Computed values

We ran rev-vdW-DF2 with spin-orbit coupling on 4L-MoSe₂ with an AbA–BcB–CaC–AbA stacking sequence (stacking read from the bottom up, capitals denote anions, electrostatically doped in a symmetric double-gate geometry, carrier temperature 300 K, ions clamped) (remark: not checked against measurements) and found that its fraction of free carriers localised on layer 3 from the bottom at an electron concentration of 1×10¹³ cm⁻² is 0.24, its fraction of free carriers localised on layer 4 from the bottom at an electron concentration of 1×10¹³ cm⁻² is 0.08, its fraction of free carriers localised on layer 1 from the bottom at an electron concentration of 3×10¹³ cm⁻² is 0.30, its fraction of free carriers localised on layer 2 from the bottom at an electron concentration of 3×10¹³ cm⁻² is 0.32, its fraction of free carriers localised on layer 3 from the bottom at an electron concentration of 3×10¹³ cm⁻² is 0.25 and its fraction of free carriers localised on layer 4 from the bottom at an electron concentration of 3×10¹³ cm⁻² is 0.14.

When 4L-WSe₂ with an AbA–BcB–CaC–AbA stacking sequence (stacking read from the bottom up, capitals denote anions, electrostatically doped in a symmetric double-gate geometry, carrier temperature 300 K, ions clamped) is calculated with r2SCAN+rVV10 (remark: not checked against measurements), the fraction of free carriers localised on layer 3 from the bottom at an electron concentration of 1×10¹³ cm⁻² is 0.25, the fraction of free carriers localised on layer 4 from the bottom at an electron concentration of 1×10¹³ cm⁻² is 0.10, the fraction of free carriers localised on layer 1 from the bottom at an electron concentration of 3×10¹³ cm⁻² is 0.32, the fraction of free carriers localised on layer 2 from the bottom at an electron concentration of 3×10¹³ cm⁻² is 0.27, the fraction of free carriers localised on layer 3 from the bottom at an electron concentration of 3×10¹³ cm⁻² is 0.23 and the fraction of free carriers localised on layer 4 from the bottom at an electron concentration of 3×10¹³ cm⁻² is 0.19.